First-principles data

A surface Co atom (bonded to 9 Co, and to Co of the adsorbate; 0.1 Å below the adsorbate-free surface's top heavy atom; one of 2 alike) beside intact adsorbed CoCp2 on pristine cobalt (0001) substrate (coverage 1.19 per nm²) was studied in RPBE ΔSCF on r2SCAN+rVV10 geometries (remark: its lab check passed, but had no case like this; partly dissociated, with a bond stretched by over 18%; its calibration, in a metal, may not carry over; at best metastable, as a reacted form is lower; about the mean of a spin-split line), where its Co 2p3/2 binding energy (referenced to the Fermi level, calibrated to one measured line) equals 778.33 eV.